Simulation summary

Within ωB97M-V with measured sublimation enthalpies and rev-vdW-DF2's formation energy of the solid, the reaction Cu(hfac)(cod)(g) + 3/2 Al(CH3)2Cl(g) + 7/3 H2(g) → CuAl(s) + 1/2 AlCl3(g) + cod(g) + 7/3 C2H2(g) + 2 CO(g) + 4/3 CH3(g) + 6 HF(g) (cod: 1,5-cyclooctadiene, hfac: hexafluoroacetylacetonate) (remark: this method missed its lab check) is found to have a heat of reaction at 298 K (ΔH) of 6.16 eV.
a short-circuited SrRuO3/PbTiO3/SrRuO3 (001) capacitor with a tetragonal P4mm film and RuO2-terminated electrodes (17 cation planes thick, ending in PbO, cubic perovskite SrRuO3 strained to fit the film, abrupt single-domain model, with La in place of all the outermost cations at its top interface, polarized away from the top interface, reached by spontaneous reversal from the opposite polarity, planes counted from the interface that the polarization points away from) was studied in r2SCAN+rVV10 (remark: not checked against measurements), where its layer-resolved density of states at E_F for cation layer 7 equals 3.6e-07 per eV per cation, its layer-resolved density of states at E_F for cation layer 8 equals 4.9e-07 per eV per cation, its layer-resolved density of states at E_F for cation layer 9 equals 4.6e-07 per eV per cation, its layer-resolved density of states at E_F for cation layer 10 equals 5e-06 per eV per cation, its layer-resolved density of states at E_F for cation layer 11 equals 4.3e-06 per eV per cation and its layer-resolved density of states at E_F for cation layer 12 equals 0.00016 per eV per cation.
the first transition state in the aqueous cleavage of the Ge-Ge bond of Ge(OH)3-GeH3 (a cluster model of germanium) by water (helped by NH3) (3 further explicit waters, etchant at 1 mol/L, associative path; at this point: Ge-O forms and H transfer) was studied in B3LYP-D4/C-PCM, where its interatomic distance r(Ge-Ge) for the bond to the departing group equals 2.439 Å, its modulus of the imaginary frequency ω_i equals 791 cm-1, its Ge-O distance (forming bond) equals 2.166 Å and its attack angle relative to the bond to the leaving group equals 88 deg.
the gas-phase protolysis ScCl3 + CH3SH → Sc(CH3S)Cl2 + HCl was studied in collision-limit rate theory on PBE0-D3(BJ)//ωB97X-D3(BJ) (remark: the same calculation in ωB97M-V missed its lab check on rates; no saddle was found, and the real rate may be far lower), where its log10 rate constant (upper bound, cm3 molecule-1 s-1, 100 °C, high-P limit) equals -19.3, its log10 rate constant (upper bound, cm3 molecule-1 s-1, 200 °C, high-P limit) equals -17.3, its log10 rate constant (upper bound, cm3 molecule-1 s-1, 300 °C, high-P limit) equals -15.9 and its log10 rate constant (upper bound, cm3 molecule-1 s-1, 400 °C, high-P limit) equals -15.0.
Within HSEsol, Li on Be's site next to Li on Be's site in wurtzite BeO (P63mc) (in its lowest form at each charge) (remark: not checked against measurements) is found to have a (+1/0) charge transition level above the VBM of 0.20 eV, a pressure dependence of the (+1/0) level above E_V, d(E_T − E_V)/dP of -3 meV/GPa and a pressure coefficient of the (+1/0) transition level relative to the conduction band, as depth below the CBM of 53 meV/GPa.
C-doped monoclinic Hf0.5Zr0.5O2 (P21/c) with C on 1.56% of anion sites and charge-compensating vacancies on 1.56% of O sites (0 GPa, Hf16Zr16CO62 quasirandom supercell, single configuration) was studied in PBEsol (remark: not checked against measurements), where its average high-frequency dielectric constant ε_∞ equals 5.26.
Within RPBE on r2SCAN geometries, an In-for-C substitution in zirconium carbide ZrC (Fm-3m, cubic) (remark: not checked against measurements) is found to have an In impurity formation energy, referenced to bulk In and diamond of 5.62 eV.
A K-for-Zn substitution in zinc oxide ZnO (charge 0, spin 1/2, about Cs symmetry, nucleus: Zn with 4 O at 1.96 to 1.99 Å, 3.34 Å from the atom with the most spin, mean of 2 alike) was studied in HSE06 (remark: the isotropic part lacks core polarization), where its smallest-magnitude principal value of the ⁶⁷Zn hyperfine tensor equals -0.90 MHz, its intermediate-magnitude principal value of the ⁶⁷Zn hyperfine tensor equals -1.14 MHz and its zinc-67 hyperfine interaction along the principal axis of strongest coupling equals -1.18 MHz.
An Os-for-Ti substitution in rutile TiO2 (P4_2/mnm, tetragonal) (overall spin moment 2 μB when the defect charge is 0, 1 μB when it is -1) was studied in HSE06 (remark: the carrier changes its orbital on the way; depends on the cell's size; the host also self-traps holes; such barriers missed their lab check, and real ones can be far lower), where its classical barrier to hole trapping by the defect in charge state -1, from configuration-coordinate curves equals 1.73 eV and its Marcus barrier for valence-band hole capture by the -1 charge state equals 1.74 eV.
Within DD-PBE0 on r2SCAN geometries, an Co atom inserted into amorphous Ge2As3Se5 (most stable site in each amorphous cell, cell-averaged) (remark: not checked against measurements; a learned potential made the glass; the guest binds to a flaw of the glass in some cells; charge or spin leaves the guest in some cells; inside a band) is found to have a (+3/+2) charge transition level above the VBM of -0.31 eV.
A Gd-for-Ga substitution in gallium antimonide GaSb was studied in HSE06, where its only thermodynamically stable charge state equals 0.00 e.
The recoil ejection of SiO from the surface of H-terminated Si0.5Ge0.5(100)-(2×1), one H per dimer atom, with added O at 19.6 nm⁻² (kick along the outward normal to the group SiO as a whole with ligands that it shared with its neighbours, which has 2 Si-O, 1 Si-Ge and 1 O-Si bonds to the surface and whose Si lies 4.75 Å below the highest atom, 1.22 nm² cell at 0 K) was studied in r2SCAN molecular dynamics (remark: not checked against measurements; may be off, as the trajectory didn't conserve energy well; it passes close to another atom; the threshold for a recoil of one of its atoms alone could be quite different), where its recoil energy threshold equals 15.9 eV and its threshold recoil energy / frozen-atom removal energy equals 1.32.
Within rev-vdW-DF2, the reaction Ru(PhEt)(chd)(g) + 1/2 O2(g) → Ru(s) + PhEt(g) + C6H6(g) + H2O(g) (PhEt: ethylbenzene, chd: 1,3-cyclohexadiene) (remark: this method missed its lab check, putting depositions too far uphill) is found to have an electronic energy of reaction of -3.41 eV, a Δ_rG at 200 °C, p_i = 1 bar for every gas of -4.65 eV, a Δ_rG at 300 °C, p_i = 1 bar for every gas of -4.90 eV and a Δ_rG at 400 °C, p_i = 1 bar for every gas of -5.15 eV.
Within optB88-vdW on rev-vdW-DF2 geometries, an ordered monolayer of the amine C12H27N (R-NH2 → RNH2*, R = dodecyl) on unmodified gold (111) (packing density 3.92 molecules/nm², 2 per supercell) (remark: not checked against measurements; noisy by about 0.05 eV; without the herringbone reconstruction) is found to have a Φ_bare of 5.51 eV.
The etch step (*Si)(*SiH)Si(OH)2 + H2O(g) + H2O(g) → (*Si)Si(OH)3 + *SiH2 + H2O(g) (H2O breaking the Si-Si chain bond, with a second H2O as the proton's relay; once the site has reacted with 1 H2O) on H-Si(110) surface with each top Si atom singly terminated (1.25 nm² surface cell) was studied in HSE06-D3(BJ)//r2SCAN+rVV10 with a CCSD(T) cluster correction (remark: r2SCAN+rVV10 missed its lab check on barriers), where its activation energy from the adsorbed state equals 2.15 eV, its TS energy relative to isolated reactants equals 1.29 eV and its activation energy of the reverse reaction starting from the adsorbed products equals 1.79 eV.
the aqueous cleavage of the Si-Ge bond of SiH2-Ge on an edge of a ten-atom cage cut from silicon and capped with H, as on a (100) face, with Si elsewhere (a cluster model of SiGe) by HF (3 extra explicit H2O, [etchant] = 1 M, associative pathway) was studied in r2SCAN-D4/SMD//B3LYP-D4 (remark: this method missed its lab check; rough, as its top isn't a saddle; ωB97M-V's barriers for Ge and SiGe are far above those from measured etch rates), where its ΔG‡ at 25 °C (maximum rise in G from the reactants or any prior minimum) equals 95.4 kJ/mol and its common logarithm of the transition-state theory (TST) rate per bond per second in 1 molar etchant at 25 °C equals -3.9.
Within optB86b-vdW on r2SCAN geometries, Be on Ti's site in TiAl3 (I4/mmm) (remark: not checked against measurements) is found to have a Be impurity formation energy, referenced to bulk Be and bulk Ti of 2.94 eV.
Within binary-encounter-Bethe (BEB) theory on G0W0 levels//ωB97X-D3(BJ), gaseous Si(nBu)F2 (name: butyldifluorosilicon) (remark: not checked against measurements) is found to have a 10 eV total electron ionisation (EI) cross-section of 0.106 Å², a 12 eV total electron ionisation (EI) cross-section of 0.295 Å², a 15 eV total electron ionisation (EI) cross-section of 1.45 Å², a 20 eV total electron ionisation (EI) cross-section of 4.69 Å², a 30 eV total electron ionisation (EI) cross-section of 10.0 Å² and a 50 eV total electron ionisation (EI) cross-section of 14.7 Å².
The 10 O atoms (those within 4 Å of the defect) at an O vacancy (charge 0; the missing O was bonded to 1 Ga and 2 Zn; nearest metals Zn at 1.6 Å, Zn at 1.6 Å, Ga at 1.6 Å, Zn at 3.3 Å and Zn at 3.4 Å) in amorphous Ga-Zn-O with Ga:Zn = 1:2 was studied in r2SCAN (remark: not checked against measurements; a learned potential made the glass), where its average O 1s XPS binding-energy shift (initial-state approximation, referenced to the same atoms without the defect) equals -0.06 eV.
the F-43m AlAs host with germanium incorporated at 1.56% of the arsenic lattice positions (3.4×10²⁰ cm⁻³) (regularly spaced neutral dopants, constrained to the pristine r2SCAN cell, no SO coupling) was studied in LAK on r2SCAN geometries (remark: not checked against measurements; its carriers are neither clearly free nor bound; the valence band edge is ill-defined), where its calculated VBM-referenced mean energy of the in-gap impurity band (IB) for minority spin equals 0.12 eV, its calculated minimum energy E_min of the impurity-derived minority-spin gap states (vs. VBM) equals 0.09 eV, its calculated energy from the top of the valence band to the top of the minority-spin impurity band within the bandgap equals 0.19 eV, its occupancy of the minority-spin in-gap impurity band equals 53 %, its percentage germanium character of the dopant-induced in-gap band in the minority spin channel equals 19 % and its projection of the spin-down (minority) in-gap impurity band onto the atoms adjacent to Ge equals 11 %.
the elementary step SiIOC(CH3)(CHC(CH3)(O))* → SiI* + acac* on Ni/Si-terminated NiSi(010), axis setting b < a < c (acac: acetylacetonate) was studied in rev-vdW-DF2 (remark: not checked against measurements), where its energy change of the surface reaction, each species adsorbed on its own equals -0.29 eV.
The In-Cd pair (In_Ga–Cd_Ga) in gallium nitride GaN (charge +1, spin 1, about C1 symmetry, nucleus: Ga with 4 N at 1.93 to 1.95 Å, 5.19 Å from the atom with the most spin) was studied in PBEsol on HSE06 geometries, where its ⁶⁹Ga quadrupole coupling constant equals 8.81 MHz and its local spin population from Voronoi analysis equals 0.002 electrons.
P trapped at a vacancy of Al in PtAl2 (Fm-3m) (P next to 4 Pt and 6 Al) was studied in r2SCAN (remark: not checked against measurements; the lowest interstitial has a host atom off its site, which may take a high barrier to reach; in the undisturbed crystal it would dissolve less, bind to vacancies much more strongly and perhaps move faster), where its interstitial P–vacancy binding energy without zero-point correction (positive = attractive) equals 1.59 eV and its interstitial P–vacancy binding energy including zero-point energy (positive = attractive) equals 1.58 eV.
Within PBEsol on HSE06 geometries, Be on B's site in h-BN (P63/mmc) (at the measured lattice, charge 0, spin 1/2, about C2v symmetry) is found to have a total boron spin population of -0.01 electrons, a total beryllium spin population of 0.00 electrons and a total nitrogen spin population of 1.01 electrons.
The O-Zr pair (O_i–Zr_Y) in cubic Y2O3 (Ia-3, cubic) (charge -2, C1 symmetry, atom: the defect's O, with 1 Zr, 3 Y and 6 O as neighbours) was studied in r2SCAN, where its Einstein frequency along the stiffest axis (all other atoms fixed) equals 551 cm-1, its single-atom vibrational frequency along the axis of intermediate stiffness with all other atoms frozen equals 502 cm-1 and its ν̃_E (softest axis, all other atoms fixed) equals 419 cm-1.
B interstitial migration in zirconium silicide ZrSi2 (Cmcm, orthorhombic) (B on the Si site with that atom kicked out in the ground state, along the fastest diffusion direction, [100]) was studied in r2SCAN + harmonic transition-state theory (remark: not checked against measurements; one saddle of the network is mostly a move of host atoms, with an assumed prefactor; an unconverged hop may be higher; most of the impurity would be trapped at vacancies, so a measured diffusivity would be lower), where its log₁₀ D (D in m²/s) at 100 °C equals -21.8, its log₁₀ D (D in m²/s) at 400 °C equals -14.4, its log₁₀ D (D in m²/s) at 800 °C equals -11.0, its Arrhenius activation energy E_a of diffusion at 400 °C equals 1.23 eV and its log₁₀ of the diffusivity prefactor in m²/s at 400 °C equals -5.3.
polar orthorhombic (Pca21) ZrO2 with La on 3.12% of the cation sites and V on 3.12% of the cation sites (0 GPa, Zr30LaVO64 quasirandom supercell, single configuration) was studied in r2SCAN+rVV10 (remark: not checked against measurements), where its a-axis lattice constant equals 5.305 Å, its lattice parameter b equals 5.075 Å and its lattice parameter c equals 5.101 Å.
Within HSE06 ΔSCF on r2SCAN+rVV10 geometries, an O atom (bonded to C; O-C 1.14 Å; one of 3 alike) of intact adsorbed Mo(CO)6 on bare (010) β-Ga2O3 (adsorbate coverage of 0.73 per nm²) (remark: not checked against measurements; the surface is metastable, as it has a lower form) is found to have a core-level O 1s binding-energy shift relative to O bonded to C in gaseous hexacarbonylmolybdenum of -0.10 eV.
gaseous Rh(C2H4)2(C2H5)(acac)I (acac: acetylacetonate) was studied in ωB97X-D3(BJ), where its permanent dipole moment equals 6.12 D.
The C-Al pair (C_i–Al_Si) in 4H-SiC (4H polytype, charge -1, on the Si site with 4 C at 1.88 to 1.89 Å and the C site with 4 Si at 1.88 to 1.90 Å, atom: C with 1 C at 1.34 Å, 2 Si at 1.78 to 1.87 Å and 1 Al at 2.12 Å, part of the defect) was studied in r2SCAN, where its ground-state q_Bader(C) equals -1.42 e.
O vacancy with added H near the amorphous ZrO2/amorphous SiO2 interface (distance from interface 1 into the amorphous ZrO2: 1.2 Å) was studied in HISS (remark: one site in one model; a metastable level in HSE06; the passivant doesn't stay bonded at the defect; includes a wider rearrangement of the stack; an unsure charge correction; its depth differs with its charge; the same calculation in HSE06 missed its lab check), where its thermodynamic charge-state transition energy (+3/+2) measured from the valence band top of amorphous ZrO2 equals 5.64 eV.
Within r2SCAN+rVV10, wurtzite Al0.67Sc0.33N alloyed with Mg and Si at 2.08% and 2.08% of the cation sites, respectively (0 GPa, Al30Sc16SiMgN48 quasirandom supercell, single configuration) is found to have a volume per cation of 23.04 Å3, a c-to-a ratio of 1.533 and an average internal cell parameter u, in units of c of 0.3945.